DFT results

an isolated pair of neutral Br and Kr atoms, lowest electronic state found, classical scattering by the repulsive part of the potential, by centre-of-mass energy
functional: scalar-relativistic Hartree-Fock
remark: not checked against measurements
momentum transfer cross-section σmt at a collision energy of 100 eV: 4.82 Å²
momentum transfer cross-section σmt at a collision energy of 300 eV: 2.86 Å²
momentum transfer cross-section σmt at a collision energy of 1000 eV: 1.48 Å²
momentum transfer cross-section σmt at a collision energy of 3000 eV: 0.777 Å²

isolated neutral Fe–Fe atom pair, energy: CM frame, scattering: classical, potential: repulsive part, state: lowest found
functional: scalar-relativistic CCSD(T)
remark: not checked against measurements; less sure, as one determinant describes the pair poorly
momentum transfer cross-section σmt at a collision energy of 100 eV: 2.91 Å²
momentum transfer cross-section σmt at a collision energy of 300 eV: 1.84 Å²
momentum transfer cross-section σmt at a collision energy of 1000 eV: 1.02 Å²
momentum transfer cross-section σmt at a collision energy of 3000 eV: 0.541 Å²

isolated neutral Ir–Hg diatomic system, energy: CM frame, scattering: classical, potential: repulsive part, state: lowest found
functional: scalar-relativistic CCSD(T)
remark: not checked against measurements; less sure, as one determinant describes the pair poorly
momentum transfer cross-section σmt at a collision energy of 100 eV: 5.90 Å²
momentum transfer cross-section σmt at a collision energy of 300 eV: 3.90 Å²

isolated neutral Al–Ga diatomic system, energy: CM frame, scattering: classical, potential: repulsive part, state: lowest found
functional: scalar-relativistic ωB97M-V
remark: not checked against measurements
momentum transfer cross-section σmt at a collision energy of 100 eV: 3.04 Å²
momentum transfer cross-section σmt at a collision energy of 300 eV: 1.78 Å²
momentum transfer cross-section σmt at a collision energy of 1000 eV: 0.884 Å²
momentum transfer cross-section σmt at a collision energy of 3000 eV: 0.407 Å²

an isolated pair of neutral Zr and Tl atoms, lowest electronic state found, classical scattering by the repulsive part of the potential, by centre-of-mass energy
functional: scalar-relativistic Hartree-Fock
remark: not checked against measurements
momentum transfer cross-section σmt at a collision energy of 100 eV: 5.71 Å²
momentum transfer cross-section σmt at a collision energy of 300 eV: 3.59 Å²
momentum transfer cross-section σmt at a collision energy of 1000 eV: 2.06 Å²
momentum transfer cross-section σmt at a collision energy of 3000 eV: 1.14 Å²

isolated neutral Al–Os diatomic system, energy: CM frame, scattering: classical, potential: repulsive part, state: lowest found
functional: scalar-relativistic Hartree-Fock
remark: not checked against measurements
momentum transfer cross-section σmt at a collision energy of 100 eV: 3.92 Å²
momentum transfer cross-section σmt at a collision energy of 300 eV: 2.39 Å²
momentum transfer cross-section σmt at a collision energy of 1000 eV: 1.23 Å²
momentum transfer cross-section σmt at a collision energy of 3000 eV: 0.623 Å²

isolated neutral Co–Se diatomic system, energy: CM frame, scattering: classical, potential: repulsive part, state: lowest found
functional: scalar-relativistic LDA
remark: not checked against measurements
momentum transfer cross-section σmt at a collision energy of 100 eV: 3.55 Å²
momentum transfer cross-section σmt at a collision energy of 300 eV: 2.29 Å²
momentum transfer cross-section σmt at a collision energy of 1000 eV: 1.25 Å²
momentum transfer cross-section σmt at a collision energy of 3000 eV: 0.631 Å²

isolated neutral Ti–V diatomic system, energy: CM frame, scattering: classical, potential: repulsive part, state: lowest found
functional: scalar-relativistic PBE0
remark: not checked against measurements
momentum transfer cross-section σmt at a collision energy of 100 eV: 2.93 Å²
momentum transfer cross-section σmt at a collision energy of 300 eV: 1.80 Å²
momentum transfer cross-section σmt at a collision energy of 1000 eV: 0.973 Å²
momentum transfer cross-section σmt at a collision energy of 3000 eV: 0.468 Å²

isolated neutral Sb–La diatomic system, energy: CM frame, scattering: classical, potential: repulsive part, state: lowest found
functional: scalar-relativistic MP2
remark: not checked against measurements
momentum transfer cross-section σmt at a collision energy of 100 eV: 6.30 Å²
momentum transfer cross-section σmt at a collision energy of 300 eV: 3.89 Å²

an isolated pair of neutral H and Rh atoms, lowest electronic state found, classical scattering by the repulsive part of the potential, by centre-of-mass energy
functional: scalar-relativistic MP2
remark: not checked against measurements
momentum transfer cross-section σmt at a collision energy of 100 eV: 1.03 Å²
momentum transfer cross-section σmt at a collision energy of 300 eV: 0.510 Å²
momentum transfer cross-section σmt at a collision energy of 1000 eV: 0.181 Å²
momentum transfer cross-section σmt at a collision energy of 3000 eV: 0.0577 Å²

isolated neutral C–Cu diatomic system, energy: CM frame, scattering: classical, potential: repulsive part, state: lowest found
functional: scalar-relativistic CCSD(T)
remark: not checked against measurements
momentum transfer cross-section σmt at a collision energy of 100 eV: 1.87 Å²
momentum transfer cross-section σmt at a collision energy of 300 eV: 1.08 Å²
momentum transfer cross-section σmt at a collision energy of 1000 eV: 0.519 Å²
momentum transfer cross-section σmt at a collision energy of 3000 eV: 0.214 Å²

isolated neutral Ti–Ti atom pair, energy: CM frame, scattering: classical, potential: repulsive part, state: lowest found
functional: scalar-relativistic ωB97M-V
remark: not checked against measurements
momentum transfer cross-section σmt at a collision energy of 100 eV: 3.06 Å²
momentum transfer cross-section σmt at a collision energy of 300 eV: 1.83 Å²
momentum transfer cross-section σmt at a collision energy of 1000 eV: 0.971 Å²
momentum transfer cross-section σmt at a collision energy of 3000 eV: 0.460 Å²

isolated neutral C–Pb diatomic system, energy: CM frame, scattering: classical, potential: repulsive part, state: lowest found
functional: scalar-relativistic MP2
remark: not checked against measurements
momentum transfer cross-section σmt at a collision energy of 100 eV: 2.98 Å²
momentum transfer cross-section σmt at a collision energy of 300 eV: 1.76 Å²
momentum transfer cross-section σmt at a collision energy of 1000 eV: 0.884 Å²
momentum transfer cross-section σmt at a collision energy of 3000 eV: 0.409 Å²

isolated neutral As–Mo diatomic system, energy: CM frame, scattering: classical, potential: repulsive part, state: lowest found
functional: scalar-relativistic ωB97M-V
remark: not checked against measurements
momentum transfer cross-section σmt at a collision energy of 100 eV: 4.50 Å²
momentum transfer cross-section σmt at a collision energy of 300 eV: 2.80 Å²
momentum transfer cross-section σmt at a collision energy of 1000 eV: 1.49 Å²
momentum transfer cross-section σmt at a collision energy of 3000 eV: 0.803 Å²

an isolated pair of neutral Ge and Nb atoms, lowest electronic state found, classical scattering by the repulsive part of the potential, by centre-of-mass energy
functional: scalar-relativistic PBE0
remark: not checked against measurements
momentum transfer cross-section σmt at a collision energy of 100 eV: 4.37 Å²
momentum transfer cross-section σmt at a collision energy of 300 eV: 2.70 Å²
momentum transfer cross-section σmt at a collision energy of 1000 eV: 1.45 Å²
momentum transfer cross-section σmt at a collision energy of 3000 eV: 0.783 Å²

isolated neutral Ar–Ru diatomic system, energy: CM frame, scattering: classical, potential: repulsive part, state: lowest found
functional: scalar-relativistic CCSD(T)
remark: not checked against measurements; less sure, as one determinant describes the pair poorly
momentum transfer cross-section σmt at a collision energy of 100 eV: 3.89 Å²
momentum transfer cross-section σmt at a collision energy of 300 eV: 2.40 Å²
momentum transfer cross-section σmt at a collision energy of 1000 eV: 1.28 Å²
momentum transfer cross-section σmt at a collision energy of 3000 eV: 0.621 Å²

isolated neutral Se–Sb diatomic system, energy: CM frame, scattering: classical, potential: repulsive part, state: lowest found
functional: scalar-relativistic ωB97M-V
remark: not checked against measurements
momentum transfer cross-section σmt at a collision energy of 100 eV: 4.92 Å²
momentum transfer cross-section σmt at a collision energy of 300 eV: 3.10 Å²
momentum transfer cross-section σmt at a collision energy of 1000 eV: 1.74 Å²
momentum transfer cross-section σmt at a collision energy of 3000 eV: 0.904 Å²

isolated neutral Mn–Lu diatomic system, energy: CM frame, scattering: classical, potential: repulsive part, state: lowest found
functional: scalar-relativistic LDA
remark: not checked against measurements
momentum transfer cross-section σmt at a collision energy of 100 eV: 3.74 Å²
momentum transfer cross-section σmt at a collision energy of 300 eV: 2.49 Å²
momentum transfer cross-section σmt at a collision energy of 1000 eV: 1.47 Å²
momentum transfer cross-section σmt at a collision energy of 3000 eV: 0.812 Å²

an isolated pair of neutral Mg and Ru atoms, lowest electronic state found, classical scattering by the repulsive part of the potential, by centre-of-mass energy
functional: scalar-relativistic CCSD(T)
remark: not checked against measurements; less sure, as one determinant describes the pair poorly
momentum transfer cross-section σmt at a collision energy of 100 eV: 3.52 Å²
momentum transfer cross-section σmt at a collision energy of 300 eV: 2.09 Å²
momentum transfer cross-section σmt at a collision energy of 1000 eV: 1.02 Å²
momentum transfer cross-section σmt at a collision energy of 3000 eV: 0.487 Å²

isolated neutral Rb–Zr diatomic system, energy: CM frame, scattering: classical, potential: repulsive part, state: lowest found
functional: scalar-relativistic r2SCAN
remark: not checked against measurements
momentum transfer cross-section σmt at a collision energy of 100 eV: 5.11 Å²
momentum transfer cross-section σmt at a collision energy of 300 eV: 3.10 Å²
momentum transfer cross-section σmt at a collision energy of 1000 eV: 1.61 Å²
momentum transfer cross-section σmt at a collision energy of 3000 eV: 0.838 Å²

isolated neutral In–Ta diatomic system, energy: CM frame, scattering: classical, potential: repulsive part, state: lowest found
functional: scalar-relativistic MP2
remark: not checked against measurements
momentum transfer cross-section σmt at a collision energy of 100 eV: 5.45 Å²

isolated neutral Cr–Tc diatomic system, energy: CM frame, scattering: classical, potential: repulsive part, state: lowest found
functional: scalar-relativistic LDA
remark: not checked against measurements
momentum transfer cross-section σmt at a collision energy of 100 eV: 3.46 Å²
momentum transfer cross-section σmt at a collision energy of 300 eV: 2.30 Å²
momentum transfer cross-section σmt at a collision energy of 1000 eV: 1.34 Å²
momentum transfer cross-section σmt at a collision energy of 3000 eV: 0.698 Å²

isolated neutral Cl–Hf diatomic system, energy: CM frame, scattering: classical, potential: repulsive part, state: lowest found
functional: scalar-relativistic Hartree-Fock
remark: not checked against measurements
momentum transfer cross-section σmt at a collision energy of 100 eV: 4.28 Å²
momentum transfer cross-section σmt at a collision energy of 300 eV: 2.58 Å²
momentum transfer cross-section σmt at a collision energy of 1000 eV: 1.34 Å²
momentum transfer cross-section σmt at a collision energy of 3000 eV: 0.693 Å²

an isolated pair of neutral Se and La atoms, lowest electronic state found, classical scattering by the repulsive part of the potential, by centre-of-mass energy
functional: scalar-relativistic LDA
remark: not checked against measurements
momentum transfer cross-section σmt at a collision energy of 100 eV: 5.27 Å²
momentum transfer cross-section σmt at a collision energy of 300 eV: 3.27 Å²
momentum transfer cross-section σmt at a collision energy of 1000 eV: 1.78 Å²
momentum transfer cross-section σmt at a collision energy of 3000 eV: 0.938 Å²

isolated neutral He–Ir diatomic system, energy: CM frame, scattering: classical, potential: repulsive part, state: lowest found
functional: scalar-relativistic MP2
remark: not checked against measurements; less sure, as one determinant describes the pair poorly
momentum transfer cross-section σmt at a collision energy of 100 eV: 1.66 Å²
momentum transfer cross-section σmt at a collision energy of 300 eV: 0.902 Å²
momentum transfer cross-section σmt at a collision energy of 1000 eV: 0.397 Å²
momentum transfer cross-section σmt at a collision energy of 3000 eV: 0.160 Å²

an isolated pair of neutral Ca and Au atoms, lowest electronic state found, classical scattering by the repulsive part of the potential, by centre-of-mass energy
functional: scalar-relativistic CCSD(T)
remark: not checked against measurements
momentum transfer cross-section σmt at a collision energy of 100 eV: 4.45 Å²

an isolated pair of neutral Sc and Pb atoms, lowest electronic state found, classical scattering by the repulsive part of the potential, by centre-of-mass energy
functional: scalar-relativistic LDA
remark: not checked against measurements
momentum transfer cross-section σmt at a collision energy of 100 eV: 4.93 Å²
momentum transfer cross-section σmt at a collision energy of 300 eV: 3.01 Å²
momentum transfer cross-section σmt at a collision energy of 1000 eV: 1.62 Å²
momentum transfer cross-section σmt at a collision energy of 3000 eV: 0.853 Å²

an isolated pair of neutral Sr and Bi atoms, lowest electronic state found, classical scattering by the repulsive part of the potential, by centre-of-mass energy
functional: scalar-relativistic ωB97M-V
remark: not checked against measurements
momentum transfer cross-section σmt at a collision energy of 100 eV: 5.98 Å²
momentum transfer cross-section σmt at a collision energy of 300 eV: 3.71 Å²
momentum transfer cross-section σmt at a collision energy of 1000 eV: 2.07 Å²
momentum transfer cross-section σmt at a collision energy of 3000 eV: 1.13 Å²

isolated neutral W–Tl diatomic system, energy: CM frame, scattering: classical, potential: repulsive part, state: lowest found
functional: scalar-relativistic r2SCAN
remark: not checked against measurements
momentum transfer cross-section σmt at a collision energy of 100 eV: 5.91 Å²
momentum transfer cross-section σmt at a collision energy of 300 eV: 3.85 Å²
momentum transfer cross-section σmt at a collision energy of 1000 eV: 2.28 Å²
momentum transfer cross-section σmt at a collision energy of 3000 eV: 1.33 Å²

an isolated pair of neutral Zn and Mo atoms, lowest electronic state found, classical scattering by the repulsive part of the potential, by centre-of-mass energy
functional: scalar-relativistic Hartree-Fock
remark: not checked against measurements
momentum transfer cross-section σmt at a collision energy of 100 eV: 4.26 Å²
momentum transfer cross-section σmt at a collision energy of 300 eV: 2.57 Å²
momentum transfer cross-section σmt at a collision energy of 1000 eV: 1.41 Å²
momentum transfer cross-section σmt at a collision energy of 3000 eV: 0.763 Å²

isolated neutral Cl–Re diatomic system, energy: CM frame, scattering: classical, potential: repulsive part, state: lowest found
functional: scalar-relativistic LDA
remark: not checked against measurements
momentum transfer cross-section σmt at a collision energy of 100 eV: 4.02 Å²
momentum transfer cross-section σmt at a collision energy of 300 eV: 2.55 Å²
momentum transfer cross-section σmt at a collision energy of 1000 eV: 1.38 Å²
momentum transfer cross-section σmt at a collision energy of 3000 eV: 0.710 Å²

isolated neutral Li–Nb diatomic system, energy: CM frame, scattering: classical, potential: repulsive part, state: lowest found
functional: scalar-relativistic ωB97M-V
remark: not checked against measurements
momentum transfer cross-section σmt at a collision energy of 100 eV: 1.98 Å²
momentum transfer cross-section σmt at a collision energy of 300 eV: 1.02 Å²
momentum transfer cross-section σmt at a collision energy of 1000 eV: 0.438 Å²
momentum transfer cross-section σmt at a collision energy of 3000 eV: 0.163 Å²